Simulation summary

DFT (r2SCAN) predicts that Ca2Ag4In3 (Cmce) has an Ag 4d orbital occupancy per atom of 9.8, a mean energy of the filled silver 4d states measured from the Fermi level of -5.17 eV, an In 5s orbital occupancy per atom of 1.4, a mean energy of the filled indium 5s states measured from the Fermi level of -5.70 eV, an In 5p orbital occupancy per atom of 2.7 and a mean energy of the filled indium 5p states measured from the Fermi level of -2.53 eV.
DFT (r2SCAN) predicts that Rh3SrBAs (Cmcm) has an As 4p orbital occupancy per atom of 3.6 and a mean energy of the filled arsenic 4p states measured from the Fermi level of -4.35 eV.
r2SCAN+rVV10 predicts that BiYTl2S4 (P2/m) has a Bi 6p orbital occupancy per atom of 2.1, a S 3p orbital occupancy per atom of 4.7 and a S 3p-band center vs. VBM (occupied states) of -2.50 eV.
DFT (r2SCAN) gives YZr5N4 (C2/m) an Y 4d orbital occupancy per atom of 1.8, a mean energy of the filled yttrium 4d states measured from the Fermi level of -3.56 eV, a Zr 4d orbital occupancy per atom of 2.6, a mean energy of the filled zirconium 4d states measured from the Fermi level of -2.48 eV, a N 2p orbital occupancy per atom of 4.1 and a mean energy of the filled nitrogen 2p states measured from the Fermi level of -4.70 eV.
DFT (r2SCAN) gives Pd8Mg2Si (Immm) a Pd 4d orbital occupancy per atom of 9.5, a mean energy of the filled palladium 4d states measured from the Fermi level of -2.67 eV, a Si 3p orbital occupancy per atom of 2.5 and a mean energy of the filled silicon 3p states measured from the Fermi level of -4.37 eV.
DFT (r2SCAN) predicts that Al4Ga2Ag5 (C2/m) has an Al 3p orbital occupancy per atom of 2.3 and a mean energy of the filled aluminum 3p states measured from the Fermi level of -4.19 eV.
DFT (r2SCAN) gives Cu2RaO4 (I4_1/a) a Cu 3d orbital occupancy per atom of 9.0, a Cu 3d-band center vs. VBM (occupied states) of -3.01 eV, an O 2p orbital occupancy per atom of 5.1 and an O 2p-band center vs. VBM (occupied states) of -2.46 eV.
DFT (r2SCAN) predicts that HfCdTlF7 (Cmcm) has a Tl 6s orbital occupancy per atom of 1.9, a Tl 6s-band center vs. VBM (occupied states) of -1.20 eV, a Tl 6p orbital occupancy per atom of 0.3, a Tl 6p-band center vs. VBM (occupied states) of -2.53 eV, a Cd 4d orbital occupancy per atom of 10 and a Cd 4d-band center vs. VBM (occupied states) of -4.97 eV.